Computed values

r2SCAN predicts that a (110)-oriented surface of tetragonal HfTi₄C₂N₃ (I4mm, no. 107) (4.3 Å thin film) has a surface energy of 1.69 J/m².
HISS predicts that a (110)-oriented surface of L21 TiRu₂Si (6.3 Å thin film) (remark: doubtful: it includes the strain energy of another functional's geometry) has a surface energy of 3.20 J/m².